| compound | symmetry | theory | result |
|---|---|---|---|
| ZnFrBP2O8 | P-1 | r2SCAN | ⟨V_Bader⟩(Fr) 42.5 Å3; ⟨V_Bader⟩(Zn) 10.8 Å3; ⟨V_Bader⟩(B) 1.1 Å3; ⟨V_Bader⟩(P) 2.8 Å3; ⟨V_Bader⟩(O) 16.3 Å3 |
| Pr9Sb5O5 | P4/n | r²SCAN+rVV10 | ⟨V_Bader⟩(Pr) 21.3 Å3; ⟨V_Bader⟩(Sb) 45.2 Å3; ⟨V_Bader⟩(O) 14.4 Å3 |
| C12H25NO13 | P1 | r²SCAN+rVV10 | ⟨V_Bader⟩(C) 5.9 Å3; ⟨V_Bader⟩(H) 3.9 Å3; ⟨V_Bader⟩(O) 15.4 Å3; ⟨V_Bader⟩(N) 17.5 Å3 |
| Sc7Ge2Te2 | Imm2 | r2SCAN | ⟨V_Bader⟩(Sc) 14.7 Å3; ⟨V_Bader⟩(Ge) 34.2 Å3; ⟨V_Bader⟩(Te) 37.5 Å3 |